Computed values

Task: estimate the r2SCAN result for a Zn atom (bonded to 4 O; 3.26 Å from the defect) at an O vacancy (charge 0; the missing O was bonded to 2 Ga and 1 Zn; nearest metals Ga at 1.5 Å, Ga at 1.6 Å, Zn at 2.3 Å, Zn at 3.3 Å and Ga at 3.6 Å) in amorphous GaZnO_x (Ga/Zn = 1/1) (remark: not checked against measurements; a learned potential made the glass; with the core hole its sign may differ).
Answer: Zn 1s binding energy shift in the initial-state approximation, relative to the Zn mean in the pristine film 0.18 eV and initial-state Zn 1s core-level shift (CLS) from the same atom's binding energy in the pristine structure 0.15 eV